Calculated properties

Task: estimate the LC-ωPBE-D3(BJ)/SMD//B3LYP-D4 result for the aqueous cleavage of the Si-O bond of SiH2(SiH3)-OH (a cluster model of silicon) by HF with H3O⁺ (microsolvated by 3 additional waters, 1 M etchant with its components preassociated, direct no-adduct channel other than the lowest identified) (remark: this method missed its lab check).
Answer: largest free energy barrier at 25 °C measured from the reactants or any preceding minimum 52.0 kJ mol⁻¹

Task: estimate the LC-ωPBE-D3(BJ)/SMD//B3LYP-D4 result for ethylenediamine-assisted hydrolysis of the Si–O bond in Si(OH)₂F-OSi(OH)₃ (SiO₂ cluster model) in aqueous solution (3 additional explicit water molecules, 1 M etchant, associative mechanism) (remark: this method missed its lab check).
Answer: largest free energy barrier at 25 °C measured from the reactants or any preceding minimum 45.8 kJ mol⁻¹ and decadic logarithm of the Eyring–Polanyi rate per bond in s⁻¹ at 25 °C with etchant at 1 mol dm⁻³ 4.8

Task: estimate the PBE0-D3(BJ)/SMD//B3LYP-D4 result for the aqueous cleavage of the Si-Si bond of SiH2(OH)-SiH2CH3 (a cluster model of carbon-doped silicon) by HF (3 further explicit waters, etchant at 1 mol/L, associative path) (remark: this method missed its lab check).
Answer: largest free energy barrier at 25 °C measured from the reactants or any preceding minimum 102.9 kJ mol⁻¹ and decadic logarithm of the Eyring–Polanyi rate per bond in s⁻¹ at 25 °C with etchant at 1 mol dm⁻³ -5.2

Task: estimate the ωB97M-V/SMD//B3LYP-D4 result for the breaking of the Ge-O bond in a cluster model of GeO₂, Ge(OH)₂F-OGe(OH)₃, on reaction with H₃PO₄ in the aqueous phase (3 additional explicit water molecules, 1 M etchant, associative mechanism) (remark: this method missed its lab check).
Answer: largest free energy barrier at 25 °C measured from the reactants or any preceding minimum 44.4 kJ mol⁻¹, decadic logarithm of the Eyring–Polanyi rate per bond in s⁻¹ at 25 °C with etchant at 1 mol dm⁻³ 5.0 and log10 of the dilute-limit bimolecular TST rate constant per bond in M⁻¹ s⁻¹ at 25 °C 6.7

Q: What does PBE0-D3(BJ)/SMD//B3LYP-D4 give for the aqueous oxidation of the Si-Si bond of SiH2(OH)-Si(GeH3)3 (a cluster model of SiGe) by H2O2 (3 further explicit waters, etchant at 1 mol/L, an alternative to the lowest path found, multistep oxidation) (remark: this method missed its lab check)?
A: The largest free energy barrier at 25 °C measured from the reactants or any preceding minimum is 84.9 kJ mol⁻¹.

Task: estimate the ωB97M-V/SMD//B3LYP-D4 result for the aqueous cleavage of the Si-O bond of Si(OH)-O at a corner of the cage Si4O6, whose other corners bear H (a cluster model of SiO2) by OH⁻ (3 additional explicit water molecules, 1 M etchant, associative mechanism) (remark: this method missed its lab check).
Answer: largest free energy barrier at 25 °C measured from the reactants or any preceding minimum 64.9 kJ mol⁻¹, decadic logarithm of the Eyring–Polanyi rate per bond in s⁻¹ at 25 °C with etchant at 1 mol dm⁻³ 1.4 and log10 of the dilute-limit bimolecular TST rate constant per bond in M⁻¹ s⁻¹ at 25 °C 7.7

Task: estimate the PBE0-D3(BJ)/SMD//B3LYP-D4 result for the aqueous cleavage of the Si-Cl bond of Si(OSiH3)3-Cl (a cluster model of SiO2 with leftover Cl) by water (3 additional explicit water molecules, pure water, direct pathway without an adduct) (remark: this method missed its lab check).
Answer: largest free energy barrier at 25 °C measured from the reactants or any preceding minimum 53.8 kJ mol⁻¹ and per-bond log10 TST rate (rate in s⁻¹) in water alone at T = 25 °C 3.4

Q: What does LC-ωPBE-D3(BJ)/SMD//B3LYP-D4 give for the breaking of the Ge-Sn bond in a cluster model of GeSn, Ge(OH)₃-SnH₃, on reaction with HF in the aqueous phase (explicit solvation by 3 further H2O, 1 mol dm⁻³ etchant, associative mechanism as an alternative to the lowest route found) (remark: this method missed its lab check; the vibrations don't confirm a saddle)?
A: The largest free energy barrier at 25 °C measured from the reactants or any preceding minimum is 168.4 kJ mol⁻¹.

Task: estimate the ωB97M-V/C-PCM//B3LYP-D4 result for the aqueous reaction of the OH⁻ ion with In(OH)₂(H₂O)–OSi(OH)₃ (a molecular model of indium silicate) to cleave the In–O linkage (with 3 extra water molecules treated explicitly, 1 mol L⁻¹ etchant, via hydrolysis) (remark: this method missed its lab check; the metal has fewer neighbors than in many solids, so may react far more easily than its film; the metal may hold too few waters; ωB97M-V's barriers on metals are below measured ones; forms with a further bridge, which can be much lower, were left out).
Answer: largest free energy barrier at 25 °C measured from the reactants or any preceding minimum 25.2 kJ mol⁻¹ and decadic logarithm of the Eyring–Polanyi rate per bond in s⁻¹ at 25 °C with etchant at 1 mol dm⁻³ 8.4

Task: estimate the ωB97M-V/SMD//B3LYP-D4 result for F⁻-induced Si–C bond rupture in Si(OH)₃-CH₂CH₂SiH₃ (a molecular model of SiC or SiCO) in aqueous media (3 additional explicit water molecules, 1 M etchant, associative mechanism) (remark: this method missed its lab check).
Answer: largest free energy barrier at 25 °C measured from the reactants or any preceding minimum 166.2 kJ mol⁻¹, decadic logarithm of the Eyring–Polanyi rate per bond in s⁻¹ at 25 °C with etchant at 1 mol dm⁻³ -16.3 and log10 of the dilute-limit bimolecular TST rate constant per bond in M⁻¹ s⁻¹ at 25 °C -16.3

Task: estimate the ωB97M-V/SMD//B3LYP-D4 result for the cleavage of the Si–C bond in Si(OH)₃-CH₂SiH₃ (model cluster for SiC or SiCO) by aqueous OH⁻ (2 additional explicit water molecules, 1 M etchant, associative mechanism) (remark: this method missed its lab check).
Answer: largest free energy barrier at 25 °C measured from the reactants or any preceding minimum 95.8 kJ mol⁻¹, decadic logarithm of the Eyring–Polanyi rate per bond in s⁻¹ at 25 °C with etchant at 1 mol dm⁻³ -4.0 and log10 of the dilute-limit bimolecular TST rate constant per bond in M⁻¹ s⁻¹ at 25 °C -1.0

Q: What does PBE0-D3(BJ)/SMD//B3LYP-D4 give for the aqueous cleavage of the Zr-O bond of Zr(OH)3-OSi(OH)3 (a cluster model of a silicate of Zr) by acid hydrolysis with H3O⁺ (3 further explicit waters, etchant at 1 mol/L, hydrolysis) (remark: this method missed its lab check; the metal has fewer neighbors than in many solids, so may react far more easily than its film; the metal may hold too few waters; ωB97M-V's barriers on metals are below measured ones; forms with a further bridge, which can be much lower, were left out)?
A: The largest free energy barrier at 25 °C measured from the reactants or any preceding minimum is 53.7 kJ mol⁻¹ and the decadic logarithm of the Eyring–Polanyi rate per bond in s⁻¹ at 25 °C with etchant at 1 mol dm⁻³ is 3.4.

Task: estimate the LC-ωPBE-D3(BJ)/SMD//B3LYP-D4 result for the aqueous cleavage of the Si-O bond of Si(OSiH3)2F-OSiH3 (a cluster model of SiO2) by H2F3⁻ (3 further explicit waters, etchant at 1 mol/L, associative path) (remark: this method missed its lab check).
Answer: largest free energy barrier at 25 °C measured from the reactants or any preceding minimum 54.9 kJ mol⁻¹ and decadic logarithm of the Eyring–Polanyi rate per bond in s⁻¹ at 25 °C with etchant at 1 mol dm⁻³ 3.2

Task: estimate the DLPNO-CCSD(T)/CBS//B3LYP-D4 plus ωB97M-V/SMD solvation result for the aqueous cleavage of the Si-Si bond of SiH2(OH)-SiH2BH3⁻ (a cluster model of boron-doped silicon) by OH⁻ (explicit solvation by 3 further H2O, 1 mol dm⁻³ etchant, associative mechanism as an alternative to the lowest route found) (remark: this method missed its lab check; continuum solvation is poor at so high a charge).
Answer: largest free energy barrier at 25 °C measured from the reactants or any preceding minimum 94.8 kJ mol⁻¹

Q: What does ωB97M-V/SMD//B3LYP-D4 give for the aqueous cleavage of the Si-O bond of Si(CH3)-O at a corner of the cage Si4O6, whose other corners bear H (a cluster model of a low-k organosilicate) by HF with H3O⁺ (explicit solvation by 3 extra waters, 1 molar etchant in preassociated form, associative channel) (remark: this method missed its lab check)?
A: The largest free energy barrier at 25 °C measured from the reactants or any preceding minimum is 75.0 kJ mol⁻¹ and the log10 of the Eyring rate constant per bond (s⁻¹) at 25 °C and 1 M preassociated etchant is -0.3.

Q: What does r2SCAN-D4/SMD//B3LYP-D4 give for OH⁻-mediated Si–N bond scission in the SiCN model cluster Si(OH)₃-NHCH₃ in water (3 additional explicit water molecules, 1 M etchant, associative mechanism) (remark: this method missed its lab check; ωB97M-V's Si-N barriers are far below those from measured etch rates)?
A: The largest free energy barrier at 25 °C measured from the reactants or any preceding minimum is 51.9 kJ mol⁻¹ and the decadic logarithm of the Eyring–Polanyi rate per bond in s⁻¹ at 25 °C with etchant at 1 mol dm⁻³ is 3.7.

Task: estimate the LC-ωPBE-D3(BJ)/SMD//B3LYP-D4 result for the aqueous cleavage of the Si-N bond of Si(NH2)(OH)2-N(SiH3)2 (a cluster model of silicon nitride) by OH⁻ (3 further explicit waters, etchant at 1 mol/L, associative path) (remark: this method missed its lab check; ωB97M-V's Si-N barriers are far below those from measured etch rates).
Answer: largest free energy barrier at 25 °C measured from the reactants or any preceding minimum 54.4 kJ mol⁻¹ and decadic logarithm of the Eyring–Polanyi rate per bond in s⁻¹ at 25 °C with etchant at 1 mol dm⁻³ 3.3

Q: What does LC-ωPBE-D3(BJ)/SMD//B3LYP-D4 give for the aqueous cleavage of the Ga-O bond of Ga(OH)2(H2O)-OIn(OH)2(H2O) (a cluster model of an oxide of In, Ga, Zn or Sn, such as IGZO or ITO) by oxalic acid (3 further explicit waters, etchant at 1 mol/L, a path on which the metal first binds the new group) (remark: this method missed its lab check; the metal has fewer neighbors than in many solids, so may react far more easily than its film; the metal may hold too few waters; ωB97M-V's barriers on metals are below measured ones; forms with a further bridge, which can be much lower, were left out)?
A: The largest free energy barrier at 25 °C measured from the reactants or any preceding minimum is 44.0 kJ mol⁻¹ and the decadic logarithm of the Eyring–Polanyi rate per bond in s⁻¹ at 25 °C with etchant at 1 mol dm⁻³ is 5.1.

Q: What does DLPNO-CCSD(T)/CBS//B3LYP-D4 plus ωB97M-V/SMD solvation give for the breaking of the Si-O bond in a cluster model of SiO₂, Si(OSiH₃)(OH)₂-OH, on reaction with HF in the aqueous phase (3 additional explicit water molecules, 1 M etchant, associative mechanism) (remark: this method missed its lab check)?
A: The largest free energy barrier at 25 °C measured from the reactants or any preceding minimum is 65.7 kJ mol⁻¹ and the decadic logarithm of the Eyring–Polanyi rate per bond in s⁻¹ at 25 °C with etchant at 1 mol dm⁻³ is 1.3.

Task: estimate the ωB97M-V/SMD//B3LYP-D4 result for the aqueous oxidation of the Ge-Te bond of GeH2(OH)-TeGeH3 (a cluster model of GeTe) by H2O2 (3 further explicit waters, etchant at 1 mol/L, an alternative to the lowest path found, multistep oxidation) (remark: this method missed its lab check; probably too high, as this functional overestimates saddles with a long O-O bond).
Answer: largest free energy barrier at 25 °C measured from the reactants or any preceding minimum 123.3 kJ mol⁻¹

Q: What does ωB97M-V/C-PCM//B3LYP-D4 give for HF₂⁻-mediated Ge–Si bond scission in the SiGe model cluster GeH₃-SiH₃ in water (extra explicit H2O: 3, etchant: 1 mol/L, pathway: direct, no adduct) (remark: this method missed its lab check; ωB97M-V's barriers for Ge and SiGe are far above those from measured etch rates)?
A: The largest free energy barrier at 25 °C measured from the reactants or any preceding minimum is 166.7 kJ mol⁻¹ and the decadic logarithm of the Eyring–Polanyi rate per bond in s⁻¹ at 25 °C with etchant at 1 mol dm⁻³ is -16.4.

Q: What does PBE0-D3(BJ)/SMD//B3LYP-D4 give for H₃PO₄-induced Si–O bond scission in Si(CH₃)₂F–OSiH₃ (low-k OSG cluster model) in water (3 additional explicit water molecules, 1 M etchant, associative mechanism) (remark: this method missed its lab check)?
A: The largest free energy barrier at 25 °C measured from the reactants or any preceding minimum is 82.4 kJ mol⁻¹ and the decadic logarithm of the Eyring–Polanyi rate per bond in s⁻¹ at 25 °C with etchant at 1 mol dm⁻³ is -1.6.

Q: What does PBE0-D3(BJ)/SMD//B3LYP-D4 give for Ge–O bond cleavage by aqueous F⁻ in Ge(OH)₃-OSi(OH)₃ (a cluster model of SiGe oxide) (3 additional explicit water molecules, 1 M etchant, associative mechanism) (remark: this method missed its lab check)?
A: The largest free energy barrier at 25 °C measured from the reactants or any preceding minimum is 57.4 kJ mol⁻¹ and the decadic logarithm of the Eyring–Polanyi rate per bond in s⁻¹ at 25 °C with etchant at 1 mol dm⁻³ is 2.7.

Task: estimate the ωB97M-V/SMD//B3LYP-D4 result for H₃PO₄-induced Ti–N bond rupture in the oxidized titanium nitride surface model Ti(OH)₃-NH₂ under aqueous conditions (3 additional explicit water molecules, 1 M etchant, alternative to the lowest pathway found, incoming group binds to the metal first) (remark: this method missed its lab check; the metal has fewer neighbors than in many solids, so may react far more easily than its film; the metal may hold too few waters; ωB97M-V's barriers on metals are below measured ones).
Answer: largest free energy barrier at 25 °C measured from the reactants or any preceding minimum 51.4 kJ mol⁻¹

Task: estimate the DLPNO-CCSD(T)/CBS//B3LYP-D4 plus ωB97M-V/SMD solvation result for Si-Si bond cleavage in Si(OH)F₂-SiH₃ (a cluster model of silicon) by F⁻ in aqueous solution (explicit solvation by 3 further H2O, 1 mol dm⁻³ etchant, associative mechanism as an alternative to the lowest route found) (remark: this method missed its lab check).
Answer: largest free energy barrier at 25 °C measured from the reactants or any preceding minimum 72.6 kJ mol⁻¹

Q: What does r2SCAN-D4/SMD//B3LYP-D4 give for H₃PO₄ attack with Si–N bond breaking at the Si(NH₂)₂-NH site of a Si(NH₂)₂NH(SiH₂NH)₂ ring cluster representing silicon nitride in aqueous medium (3 additional explicit water molecules, 1 M etchant, associative mechanism) (remark: this method missed its lab check; ωB97M-V's Si-N barriers are far below those from measured etch rates)?
A: The largest free energy barrier at 25 °C measured from the reactants or any preceding minimum is 19.7 kJ mol⁻¹ and the decadic logarithm of the Eyring–Polanyi rate per bond in s⁻¹ at 25 °C with etchant at 1 mol dm⁻³ is 9.3.

Q: What does LC-ωPBE-D3(BJ)/SMD//B3LYP-D4 give for the ethylenediamine-mediated aqueous-phase reaction of H2O with the silicon cluster model SiH(SiH₃)₂-SiH₃ that breaks the Si–Si bond (3 additional explicit water molecules, 1 M etchant, associative mechanism) (remark: this method missed its lab check)?
A: The largest free energy barrier at 25 °C measured from the reactants or any preceding minimum is 87.6 kJ mol⁻¹ and the decadic logarithm of the Eyring–Polanyi rate per bond in s⁻¹ at 25 °C with etchant at 1 mol dm⁻³ is -2.5.

Q: What does r2SCAN-D4/SMD//B3LYP-D4 give for the oxidation of the Ga–As bond in the GaAs cluster model Ga(OH)₂(H₂O)-AsH₂ by H₂O₂ in aqueous solution (1 further explicit water, etchant at 1 mol/L, an alternative to the lowest path found, multistep oxidation) (remark: this method missed its lab check; rough, as a constrained structure stands in for a saddle; the metal has fewer neighbors than in many solids, so may react far more easily than its film; the metal may hold too few waters; ωB97M-V's barriers on metals are below measured ones)?
A: The largest free energy barrier at 25 °C measured from the reactants or any preceding minimum is 64.6 kJ mol⁻¹.

Q: What does PBE0-D3(BJ)/SMD//B3LYP-D4 give for acetic acid-induced Mo–O scission in MoO₂(OH)-OMoO₂OH (a cluster mimicking MoO₃) in aqueous medium (3 additional explicit water molecules, 1 M etchant, alternative to the lowest pathway found, incoming group binds to the metal first) (remark: this method missed its lab check; the metal has fewer neighbors than in many solids, so may react far more easily than its film; the metal may hold too few waters; ωB97M-V's barriers on metals are below measured ones; forms with a further bridge, which can be much lower, were left out)?
A: The largest free energy barrier at 25 °C measured from the reactants or any preceding minimum is 49.7 kJ mol⁻¹.

Task: estimate the ωB97M-V/C-PCM//B3LYP-D4 result for the aqueous cleavage of the Si-C bond of Si(OH)3-CH2SiH3 (a cluster model of SiC or SiCO) by NH2O⁻ (3 further explicit waters, etchant at 1 mol/L, associative path) (remark: this method missed its lab check; B3LYP-D4 and ωB97M-V disagree, so the saddle may be misplaced).
Answer: largest free energy barrier at 25 °C measured from the reactants or any preceding minimum 125.0 kJ mol⁻¹ and decadic logarithm of the Eyring–Polanyi rate per bond in s⁻¹ at 25 °C with etchant at 1 mol dm⁻³ -9.1

Task: estimate the r2SCAN-D4/SMD//B3LYP-D4 result for the aqueous cleavage of the Ge-H bond of Ge(SiH3)(OH)2-H (a cluster model of SiGe) by HF2⁻ (3 further explicit waters, etchant at 1 mol/L, associative path) (remark: this method missed its lab check; ωB97M-V's barriers for Ge and SiGe are far above those from measured etch rates).
Answer: largest free energy barrier at 25 °C measured from the reactants or any preceding minimum 86.2 kJ mol⁻¹ and decadic logarithm of the Eyring–Polanyi rate per bond in s⁻¹ at 25 °C with etchant at 1 mol dm⁻³ -2.3

Task: estimate the ωB97M-V/C-PCM//B3LYP-D4 result for the aqueous oxidation of the Ge-Si bond of GeH-Si at a corner of a ten-atom cage cut from silicon and capped with H, as on a (111) face, with Si elsewhere (a cluster model of SiGe) by peracetic acid (multistep oxidation in 1 M etchant with 3 extra explicit solvent waters) (remark: this method missed its lab check; ωB97M-V's barriers for Ge and SiGe are far above those from measured etch rates).
Answer: largest free energy barrier at 25 °C measured from the reactants or any preceding minimum 129.5 kJ mol⁻¹ and decadic logarithm of the Eyring–Polanyi rate per bond in s⁻¹ at 25 °C with etchant at 1 mol dm⁻³ -9.9